Calculated properties

HSE06-D3(BJ)//r²SCAN+rVV10 run on ZnF2(110) with an extra ZnF2 formula unit, reaction Zn* + 2 F* + 2 HBr(g) → ZnBr2(g) + 2 HF(g) at the added Zn atom (originally bonded to 5 F), 1.65 nm² cell (remark: r2SCAN+rVV10 missed its lab check on which materials etch) finished: energy of the overall reaction per atom removed = 0.33 eV
HSE06-D3(BJ)//r²SCAN+rVV10 run on bulk InF3 (R-3c), etch reaction InF3(s) + en(g) → InF3(en)(g) (en = ethylenediamine) (remark: only r2SCAN+rVV10 has a lab check's verdict) finished: energy of the overall reaction per atom removed = 1.19 eV
ωB97M-V//r²SCAN+rVV10 run on MnCl2 bulk (R-3m), etch reaction MnCl2(s) + N2H4(g) → MnCl2(N2H4)(g) (remark: only r2SCAN+rVV10 has a lab check's verdict) finished: energy of the overall reaction per atom removed = 1.30 eV
ωB97M-V//r²SCAN+rVV10 run on YF3(010) with one added YF3 unit, reaction Y* + 3 F* + 2 Hacac(g) → YF(acac)2(g) + 2 HF(g) at the added Y atom (originally bonded to 6 F), 1.66 nm² cell (remark: r2SCAN+rVV10 missed its lab check on which materials etch) finished: energy of the overall reaction per atom removed = 2.06 eV
rev-vdW-DF2//r²SCAN+rVV10 run on m-ZrO2(-111) fluorinated to 18.0 F per nm², reaction Zr* + 4 F* + 4 HNMe2(g) → Zr vacancy + Zr(NMe2)4(g) + 4 HF(g) at a top Zr atom (originally bonded to 6 F; already out on the surface, 6.4 Å from its lattice site), in a rebuilt form of the surface, 1.33 nm² cell (remark: r2SCAN+rVV10 missed its lab check on which materials etch; the surface has many rebuilt forms, and lower ones may exist; the surface is metastable, as it has a lower form) finished: energy of the overall reaction per atom removed = 6.72 eV
r²SCAN+rVV10 run on SnF4 bulk (I4/mmm), etch reaction SnF4(s) + 3 CH3OH(g) → SnF(OCH3)3(g) + 3 HF(g) finished: energy of the overall reaction per atom removed = 2.98 eV
HSE06-D3(BJ)//r²SCAN+rVV10 run on TiO2 bulk (I41/amd), etch reaction TiO2(s) + 4 Htfac(g) → Ti(tfac)4(g) + 2 H2O(g) (tfac = trifluoroacetylacetonate) (remark: only r2SCAN+rVV10 has a lab check's verdict) finished: energy of the overall reaction per atom removed = 0.93 eV
r²SCAN+rVV10 run on LaF3 bulk (P-3c1), etch reaction LaF3(s) + 3 iPrOH(g) → La(OiPr)3(g) + 3 HF(g) finished: energy of the overall reaction per atom removed = 6.51 eV
r²SCAN+rVV10 run on α-AlF3(01-12) at the hexacoordinated surface site, reaction Al* + 3 F* + 2 HCOOH(g) → Al vacancy + AlF(HCOO)2(g) + 2 HF(g) at a top Al atom (originally bonded to 6 F), 1.92 nm² cell (remark: this method missed its lab check on which materials etch) finished: energy of the overall reaction per atom removed = 5.52 eV
ωB97M-V//r²SCAN+rVV10 run on Y2O3 bulk (Ia-3), etch reaction 1/2 Y2O3(s) + 3 Htfac(g) → Y(tfac)3(g) + 1.5 H2O(g) (tfac = trifluoroacetylacetonate) (remark: only r2SCAN+rVV10 has a lab check's verdict) finished: energy of the overall reaction per atom removed = -0.59 eV
RPBE//r²SCAN+rVV10 run on six-coordinated surface site of GaF3(01-12), reaction Ga* + 3 F* + 2 Zn(C2H5)2(g) → Ga vacancy + GaF(C2H5)2(g) + 2 ZnF(C2H5)(g) at a top Ga atom (originally bonded to 6 F), 2.01 nm² cell (remark: r2SCAN+rVV10 missed its lab check on which materials etch) finished: energy of the overall reaction per atom removed = 1.19 eV
RPBE//r²SCAN+rVV10 run on CoCl2(10-14) with one added CoCl2 unit, reaction Co* + 2 Cl* + 2 PEt3(g) → CoCl2(PEt3)2(g) at the added Co atom (originally bonded to 4 Cl), 1.49 nm² cell (remark: not checked against measurements; another spin state is close in energy; its electronic state is in doubt) finished: energy of the overall reaction per atom removed = -1.69 eV
HSE06-D3(BJ)//r²SCAN+rVV10 run on CuCl2 bulk (C2/m), etch reaction CuCl2(s) + NH3(g) → CuCl(NH2)(g) + HCl(g) (remark: only r2SCAN+rVV10 has a lab check's verdict) finished: energy of the overall reaction per atom removed = 2.65 eV
r²SCAN+rVV10 run on LaCl3(10-10), reaction La* + 3 Cl* + dmpe(g) → La vacancy + LaCl3(dmpe)(g) (dmpe = 1,2-bis(dimethylphosphino)ethane) at a top La atom (originally bonded to 8 Cl), 1.96 nm² cell (remark: not checked against measurements) finished: energy of the overall reaction per atom removed = 2.96 eV
r²SCAN+rVV10 run on amorphous HfOF2, reaction Hf* + 4 F* + 3 HNMe2(g) → Hf vacancy + HfF(NMe2)3(g) + 3 HF(g) at a top Hf atom (originally bonded to 6 F), 1.39 nm² cell (remark: this method missed its lab check on which materials etch; one site of one small amorphous model) finished: energy of the overall reaction per atom removed = 6.40 eV
r²SCAN+rVV10 run on β-ZrF4(100) with one added ZrF4 unit, reaction Zr* + 4 F* + 2 Hdmae(g) → ZrF2(dmae)2(g) + 2 HF(g) (dmae = 2-dimethylaminoethoxide) at the added Zr atom (originally bonded to 6 F), 1.54 nm² cell (remark: this method missed its lab check on which materials etch) finished: energy of the overall reaction per atom removed = 1.74 eV
rev-vdW-DF2//r²SCAN+rVV10 run on NiF2(110), reaction Ni* + 2 F* + HCOOH(g) → Ni vacancy + NiF(HCOO)(g) + HF(g) at a top Ni atom (originally bonded to 5 F), 1.20 nm² cell (remark: r2SCAN+rVV10 missed its lab check on which materials etch) finished: energy of the overall reaction per atom removed = 3.98 eV
RPBE//r²SCAN+rVV10 run on CuBr(110), reaction Cu* + Br* + HCl(g) → Cu vacancy + CuCl(g) + HBr(g) at a top Cu atom (originally bonded to 3 Br), 1.78 nm² cell (remark: r2SCAN+rVV10 missed its lab check on which materials etch; the whole slab distorted, so it may not be the real surface) finished: energy of the overall reaction per atom removed = 1.77 eV
ωB97M-V//r²SCAN+rVV10 run on fivefold site of ScF3(100), reaction Sc* + 3 F* + 3 CF3COOH(g) → Sc vacancy + Sc(CF3COO)3(g) + 3 HF(g) at a top Sc atom (originally bonded to 5 F), 1.62 nm² cell (remark: r2SCAN+rVV10 missed its lab check on which materials etch; includes a rearrangement of the surface; the vacancy's form may be peculiar to r2SCAN+rVV10) finished: energy of the overall reaction per atom removed = 5.04 eV
RPBE//r²SCAN+rVV10 run on HfF4(-111), reaction Hf* + 4 F* + 4 CH3OH(g) → Hf vacancy + Hf(OCH3)4(g) + 4 HF(g) at a top Hf atom (originally bonded to 6 F), 1.78 nm² cell (remark: r2SCAN+rVV10 missed its lab check on which materials etch) finished: energy of the overall reaction per atom removed = 3.26 eV
rev-vdW-DF2//r²SCAN+rVV10 run on FeCl2(10-14), reaction Fe* + 2 Cl* + 2 Hhfac(g) → Fe vacancy + Fe(hfac)2(g) + 2 HCl(g) at a top Fe atom (originally bonded to 5 Cl), 1.50 nm² cell (remark: r2SCAN+rVV10 missed its lab check on which materials etch; includes a rearrangement of the surface; its electronic state is in doubt; the vacancy's form may be peculiar to r2SCAN+rVV10) finished: energy of the overall reaction per atom removed = 0.71 eV
HSE06-D3(BJ)//r²SCAN+rVV10 run on fluorinated rutile SnO2(110) slab with 9.3 surface F per nm², reaction Sn* + 4 F* + 4 Ga(NMe2)3(g) → Sn vacancy + Sn(NMe2)4(g) + 4 GaF(NMe2)2(g) at a top Sn atom (originally bonded to 5 O and 1 F), 1.29 nm² cell (remark: r2SCAN+rVV10 missed its lab check on which materials etch; sensitive to the slab's thickness) finished: energy of the overall reaction per atom removed = 5.03 eV
HSE06-D3(BJ)//r²SCAN+rVV10 run on BaF2 bulk (Fm-3m), etch reaction BaF2(s) + 2 HCOOH(g) → Ba(HCOO)2(g) + 2 HF(g) (remark: only r2SCAN+rVV10 has a lab check's verdict) finished: energy of the overall reaction per atom removed = 3.58 eV
RPBE//r²SCAN+rVV10 run on SrF2(111), reaction Sr* + 2 F* + 2 C2H6(g) → Sr vacancy + Sr(C2H5)2(g) + 2 HF(g) at a top Sr atom (originally bonded to 7 F), 1.29 nm² cell (remark: r2SCAN+rVV10 missed its lab check on which materials etch) finished: energy of the overall reaction per atom removed = 10.81 eV
RPBE//r²SCAN+rVV10 run on bulk Ga2O3 (C2/m), etch reaction 1/2 Ga2O3(s) + 3 HCl(g) + 2 N2H4(g) → GaCl3(N2H4)2(g) + 1.5 H2O(g) (remark: only r2SCAN+rVV10 has a lab check's verdict) finished: energy of the overall reaction per atom removed = -2.53 eV
ωB97M-V//r²SCAN+rVV10 run on fluorinated alpha-Al2O3(0001), 10.2 F/nm², reaction Al* + 3 F* + CF3COOH(g) → Al vacancy + AlF2(CF3COO)(g) + HF(g) at a top Al atom (originally bonded to 3 F and 3 O), in a rebuilt form of the surface, 1.37 nm² cell (remark: r2SCAN+rVV10 missed its lab check on which materials etch; the surface has many rebuilt forms, and lower ones may exist) finished: energy of the overall reaction per atom removed = 4.45 eV
ωB97M-V//r²SCAN+rVV10 run on FeF3(01-12) at its fivefold site, reaction Fe* + 3 F* + 3 Hacac(g) → Fe vacancy + Fe(acac)3(g) + 3 HF(g) at a top Fe atom (originally bonded to 5 F), 1.33 nm² cell (remark: r2SCAN+rVV10 missed its lab check on which materials etch; another spin state is close in energy) finished: energy of the overall reaction per atom removed = 3.48 eV
r²SCAN+rVV10 run on CuCl bulk (F-43m), etch reaction CuCl(s) + CO(g) → CuCl(CO)(g) finished: energy of the overall reaction per atom removed = 0.31 eV
rev-vdW-DF2//r²SCAN+rVV10 run on chlorinated m-HfO2(-111) with 9.2 Cl/nm², reaction Hf* + 4 Cl* + 4 Htfac(g) → Hf vacancy + Hf(tfac)4(g) + 4 HCl(g) (tfac = trifluoroacetylacetonate) at a top Hf atom (originally bonded to 4 O and 3 Cl), 1.31 nm² cell (remark: r2SCAN+rVV10 missed its lab check on which materials etch; includes the strain of a crowded layer; may include a rearrangement of the surface) finished: energy of the overall reaction per atom removed = 0.03 eV
HSE06-D3(BJ)//r²SCAN+rVV10 run on CoO (100) surface, no adsorbates, reaction Co* + 2 HCl(g) + pyridine(g) → Co vacancy holding 2 H + CoCl2(py)(g) (py = pyridine) at a top Co atom (originally bonded to 5 O), 1.42 nm² cell (remark: not checked against measurements; a structure isn't fully relaxed) finished: energy of the overall reaction per atom removed = -1.10 eV
HSE06-D3(BJ)//r²SCAN+rVV10 run on bulk PdCl2 (Pnnm), etch reaction PdCl2(s) + 2 H2O(g) → Pd(OH)2(g) + 2 HCl(g) (remark: only r2SCAN+rVV10 has a lab check's verdict) finished: energy of the overall reaction per atom removed = 4.85 eV
r²SCAN+rVV10 run on Co(0001) with an adatom, reaction Co* + 2 HCOOH(g) → Co(HCOO)2(g) + H2(g) at the added Co atom (originally bonded to 3 Co), 1.31 nm² cell (remark: not checked against measurements) finished: energy of the overall reaction per atom removed = 0.42 eV